Calculated properties

Mo(CO)6(ads) on surface-fluorinated wurtzite-structure ZnO(10-10) with 11.9 F per 100 Å², 0.75 intact molecules per nm² / r2SCAN+rVV10 (remark: the surface is metastable, as it has a lower form) / min. nonbonded d(O···Zn), O in adsorbate, Zn in surface 2.90 Å / maximum adsorption-induced Mo–C bond length change -0.021 Å